## CaNb5In4 in P4/mmm, spin-orbit: if heavy
linear response in r²SCAN results
total EPC strength: 0.74

## CdLa$_6$Y in R32, #155, spin-orbit: if heavy
linear response in r²SCAN results
total EPC strength: 1.62

## YRh4Cd in F-43m, spin-orbit: if heavy
linear response in r²SCAN results
total EPC strength: 0.69

## As$_4$Nb$_5$ in I4/m, #87
linear response in r²SCAN results
total EPC strength: 0.32

## AgO$_3$Sr$_2$ in Immm, #71, spin-orbit: if heavy
linear response in r²SCAN results
total EPC strength: 0.20

## PdPb3Bi2 in P4/nmm
linear response in r²SCAN results
total EPC strength: 1.71

## ScZr$_2$ in R-3m, #166, spin-orbit: if heavy
linear response in r²SCAN results
total EPC strength: 0.93

## ZnZr$_2$ in I4/mmm, #139, spin-orbit: if heavy
linear response in r²SCAN results
total EPC strength: 0.71

## BC$_{17}$Ca$_3$ in Amm2, #38, spin-orbit: if heavy
linear response in r²SCAN results
total EPC strength: 0.96

## N$_3$SiTi$_4$ in P6$_3$/mmc, #194
linear response in PBEsol results
total EPC strength: 0.54

## Nb2CN in P63/mmc, spin-orbit: if heavy
linear response in r²SCAN results
total EPC strength: 0.69

## C$_6$Na in R3m, #160, spin-orbit: if heavy
linear response in r²SCAN results
total EPC strength: 0.99

## C$_2$HfSc in R-3m, #166
linear response in r²SCAN results
total EPC strength: 0.40

## ordered CaTa$_{0.75}$Nb$_{0.25}$N$_2$ in R-3m, #166
linear response in r²SCAN results
total EPC strength: 1.41

## C$_2$ScW in R-3m, #166
linear response in r²SCAN results
total EPC strength: 1.55

## InMo$_2$Ti$_2$ in I4/mmm, #139
linear response in r²SCAN results
total EPC strength: 0.42

## C$_4$OTa$_3$Zr$_2$ in R-3m, #166
linear response in PBEsol results
total EPC strength: 0.86

## C$_2$NbTi in R-3m, #166, spin-orbit: if heavy
linear response in r²SCAN results
total EPC strength: 0.57

## AlCZr$_3$ in Cmcm, #63
linear response in r²SCAN results
total EPC strength: 0.41

## Ge$_2$MoV$_5$ in P-4m2, #115
linear response in PBEsol results
total EPC strength: 1.18

## ThSi2-type BaGe$_2$, spin-orbit: if heavy
linear response in r²SCAN results
total EPC strength: 0.84

## C$_{12}$Li$_2$Na in P6/mmm, #191, spin-orbit: if heavy
linear response in r²SCAN results
total EPC strength: 0.37

## PdAuH in R3m
linear response in r²SCAN results
total EPC strength: 0.32

## TiNb2C3 in C2/m
linear response in PBEsol results
total EPC strength: 0.58